Computed values

compound & system & functional & remark & result \\
\hline
attack of HCl on Sn(CH$_3$)(OH)$_2$-OSn(OH)$_2$CH$_3$ (a cluster representing a tin-oxo resist) that breaks the Sn–O bond in water & pathway with the new ligand coordinating to the metal first, 3 additional explicit waters, preformed etchant complex at 1 mol/L & ωB97M-V/C-PCM//B3LYP-D4 & this method missed its lab check; the vibrations don't confirm a saddle; includes the metal's uptake of water; the metal may hold too few waters; forms with a further bridge, which can be much lower, were left out & Gibbs energy of the second transition state relative to the separated reactants (Sn-O breaks, 25 °C) -61.8 kJ/mol \\
the aqueous cleavage of the Si-O bond of SiF3-OSO2OH (a cluster model of SiO2 in sulfuric acid) by HF with H3O⁺ & 3 further explicit waters, etchant at 1 mol/L, its parts already together, associative path & LC-ωPBE-D3(BJ)/SMD//B3LYP-D4 & this method missed its lab check; in ωB97M-V/SMD it lies below a neighboring minimum, so is no barrier from that side & Gibbs energy of the second transition state relative to the separated reactants (Si-O breaks, 25 °C) -22.8 kJ/mol \\
the aqueous cleavage of the Si-Cl bond of Si(SiH3)3-Cl (a cluster model of silicon after a halogen's etch) by water (helped by NH3) & 3 further explicit waters, etchant at 1 mol/L, associative path & ωB97M-V/SMD//B3LYP-D4 & this method missed its lab check; in ωB97M-V/SMD it lies below a neighboring minimum, so is no barrier from that side & Gibbs energy of the second transition state relative to the separated reactants (Si-Cl breaks and 2 H transfers, 25 °C) 17.3 kJ/mol \\
aqueous Si-Ge scission with F⁻ as the etching species (SiHF$_2$-GeH$_3$ cluster for SiGe) & microsolvated by 3 extra waters, 1 mol/L etchant, associative route & PBE0-D3(BJ)/SMD//B3LYP-D4 & this method missed its lab check; in ωB97M-V/SMD it lies below a neighboring minimum, so is no barrier from that side & Gibbs energy of the second transition state relative to the separated reactants (Si-O forms, 25 °C) 27.4 kJ/mol; Gibbs energy of the fourth transition state relative to the separated reactants (2 H transfers, 25 °C) 12.1 kJ/mol \\